Simulation summary

[LDA] rhombohedral NbS₂ [R-3m], 2D slab, 2 layers: electronic density of states near the Fermi level (within about 0.2 eV) = 0.584 states/eV per atom
[r²SCAN] RuCuAl4 [I422]: electronic density of states near the Fermi level (within about 0.2 eV) = 0.460 states/eV per atom
[PW91] hexagonal HfZr₃ [P6₃/mmc]: electronic density of states near the Fermi level (within about 0.2 eV) = 0.930 states/eV per atom
[LDA] VTaC2 [P4/mmm], (110) surface, 8.6 Å film: electronic density of states near the Fermi level (within about 0.2 eV) = 0.547 states/eV per atom
[GGA-PBEsol] B2 ScAg [Pm-3m]: electronic density of states near the Fermi level (within about 0.2 eV) = 0.867 states/eV per atom, average Fermi velocity = 4.266 10⁵ m/s
[GGA-PBEsol] L12 Ni₃Si (111), 6.1 Å film: electronic density of states near the Fermi level (within about 0.2 eV) = 1.036 states/eV per atom
[GGA-PBEsol] Li₂Ga, (010) thin film, about 9 Å thick, with Pd for the outermost Li: electronic density of states near the Fermi level (within about 0.2 eV) = 0.488 states/eV per atom
[PBE+D3(BJ)] orthorhombic WCTe [Cmc2₁], 2D slab, 3 layers: electronic density of states near the Fermi level (within about 0.2 eV) = 0.530 states/eV per atom
[GGA-PBEsol] Pt₂GeSi, (001) thin film, about 7 Å thick (on the ordered crystal's own axes), with Sn for the outermost Ge: electronic density of states near the Fermi level (within about 0.2 eV) = 0.361 states/eV per atom
[GGA-PBEsol] orthorhombic CaSb₂ [Cmcm]: electronic density of states near the Fermi level (within about 0.2 eV) = 0.334 states/eV per atom
[r²SCAN] orthorhombic W₅Mo₂ (100) [Fmmm], 6.3 Å film (remark: doubtful: the cells may differ in a second way, such as a distortion that only some of them made, so their differences needn't come from the stated change): electronic density of states near the Fermi level (within about 0.2 eV) = 0.731 states/eV per atom
[AM05] tetragonal Pt₃In₅Ga (100) [I-4m2], 9.1 Å film: electronic density of states near the Fermi level (within about 0.2 eV) = 0.449 states/eV per atom
[GGA-PBEsol] orthorhombic NbW (010) [Cmmm], 15.9 Å film: electronic density of states near the Fermi level (within about 0.2 eV) = 0.799 states/eV per atom
[GGA-PBE] cubic AgPb [Pm-3m]: electronic density of states near the Fermi level (within about 0.2 eV) = 0.371 states/eV per atom, average Fermi velocity = 10.78 10⁵ m/s, polycrystalline shear modulus in the Voigt-Reuss-Hill approximation = 7.01 GPa, Hill Young's modulus E_H = 20.13 GPa, c11 = 56.49 GPa, c12 = 51.07 GPa
[r2SCAN+SOC] Au₃CuIn₂, (110) thin film, about 8 Å thick, with Ga for the outermost In: electronic density of states near the Fermi level (within about 0.2 eV) = 0.341 states/eV per atom
[GGA-PBE] L12 Ni3Fe [Pm-3m], (111) surface, 8.1 Å film: electronic density of states near the Fermi level (within about 0.2 eV) = 0.812 states/eV per atom, maximum atom-resolved spin moment = 2.911 Bohr magnetons
[GGA-PBEsol] tetragonal GaSb (100) [I-4m2], 10.9 Å film: electronic density of states near the Fermi level (within about 0.2 eV) = 0.430 states/eV per atom
[r2SCAN+SOC] tetragonal TiRuO₄ (100) [P-42₁m], 7.0 Å film: electronic density of states near the Fermi level (within about 0.2 eV) = 0.700 states/eV per atom
[GGA-PBE] trigonal HfSeTe [P3m1]: electronic density of states near the Fermi level (within about 0.2 eV) = 0.220 states/eV per atom, average Fermi velocity = 4.222 10⁵ m/s
[PBEsol+U] CuSnO2 [P4mm]: electronic density of states near the Fermi level (within about 0.2 eV) = 0.441 states/eV per atom, average Fermi velocity = 3.237 10⁵ m/s
[GGA-PBEsol] rhombohedral Ni₂Cu₃ (10-11) [R-3m], 6.4 Å film: electronic density of states near the Fermi level (within about 0.2 eV) = 0.999 states/eV per atom
[GGA-PBEsol] FeRh, (110) thin film, about 10 Å thick, with Al for the outermost Fe: electronic density of states near the Fermi level (within about 0.2 eV) = 0.793 states/eV per atom, spin polarization P close to the Fermi level = -45.37 %, maximum atom-resolved spin moment = 3.131 Bohr magnetons
[LDA] fcc Al (001), 12.1 Å film: electronic density of states near the Fermi level (within about 0.2 eV) = 0.419 states/eV per atom
[GGA-PBEsol] orthorhombic HfTiSi₄ (110) [F222], 4.3 Å film: electronic density of states near the Fermi level (within about 0.2 eV) = 0.497 states/eV per atom